Formula  Space group  Case  Method  Remark  Result
HfZr17Zn3N3  P1  -  DFT (PBEsol)  -  density of states within about 0.4 eV of the Fermi level 0.854 states/eV per atom
Ta₅W₄Pt  P4/mmm  -  EAM (force field)  -  elastic constant C44 109.9 GPa; Poisson's ratio (Hill average) 0.325; longitudinal speed of sound in a polycrystal 4.390 km/s; transverse speed of sound in a polycrystal 2.234 km/s; elastic Debye temperature 290.5 K
(010)-oriented V₂Ti₂O₇ surface  C2/m  4.3 Å film  DFT (PBEsol)  -  work function 4.13 eV
(100)-oriented Co₃Ni surface  Pmmn  6.0 Å film  PBEsol+DMFT  -  largest lasting moment of a d shell in the paramagnet 1.134 μB; largest instantaneous moment of a d shell 1.719 μB; mass enhancement of the quasiparticles 2.765
Ag₄Zn₄Al₃GaTe₁₂  P1  -  hybrid DFT (HSE06)  -  energy of mixing from AgZnGaTe3 and AgZnAlTe3 in the Cm structure 0.095 meV/atom
Sr₉CaSi₆  C2/m  Siᵢ×, 32-atom cell, from the pure elements  DFT (PBEsol)  -  formation energy 0.66 eV
pyroxene-type BiGaO₃  -  -  hybrid DFT (HSE06)  -  theoretical band gap 3.15 eV
MgSbTe₂Br  C2/m  -  r²SCAN+rVV10  doubtful: it includes the strain energy of another functional's geometry  formation energy -0.77 eV per atom
LaNi₂Zn₅  Immm  -  DFT (r2SCAN)  -  density of states within about 0.2 eV of the Fermi level 0.513 states/eV per atom
CoNiAl6  R3m  -  MACE-MPA-0 (machine-learned potential)  without LO-TO splitting  highest zone-center phonon 336 cm⁻¹
Mg2Cd4SSe5  P1  -  PBEsol+D3(BJ)  -  volume 26.4 Å³ per atom
Be₂Ge₂PAs₃  C2  Sn_Ge, 1 in 8  DFT (PBEsol)  -  substitution energy 0.19 eV
NaLi3O4  Cm  -  r²SCANh  -  theoretical band gap 3.75 eV
(110)-oriented Mg₃AuZn₂ surface  P4/mmm  4.7 Å film  BEEF-vdW  doubtful  density of states within about 0.2 eV of the Fermi level 0.430 states/eV per atom
(001)-oriented ZrTaSi surface  I4/mmm  7.3 Å film  DFT (r2SCAN)  -  surface energy 1.79 J/m²
(110)-oriented HfTiTaPd surface  P4mm  6.8 Å film  mBEEF  -  work function 4.19 eV
Zr2TiAl3  P63/mmc  neutral Zr-on-Ti antisite, 36-atom cell  DFT (r2SCAN)  -  mean outward shift of the defect site's first shell of neighbours 0.073 Å; largest shift of a host atom 0.074 Å
(010)-oriented ZrMoGe surface  Pnma  5.3 Å film  hybrid DFT (HSE06)  -  work function 3.98 eV
CoAlCl6  C2  sheet, 3 layers  rVV10  -  ionization energy 7.02 eV
ZrWGe  Pnma  (001) surface, 12.4 Å film  HSEsol+SOC  doubtful: it includes the strain energy of another functional's geometry  surface energy 2.65 J/m²
(101̄0)-oriented Hf₆GaP₂ surface  P6̄2m  6.2 Å film  DFT (r2SCAN)  -  surface energy 1.94 J/m²
(010)-oriented LaY₂ScO₆ surface  Cm  3.7 Å film  DFT (r2SCAN)  -  ionization energy 4.76 eV
NbIr2  I41/amd  -  PET-OMat-S (machine-learned potential)  -  lowest optical phonon at the zone centre (negative if imaginary) 56.49 cm⁻¹
(112̄0)-oriented VWTaC₃ surface  P3m1  9.2 Å film  DFT (r2SCAN)  -  surface energy 2.81 J/m²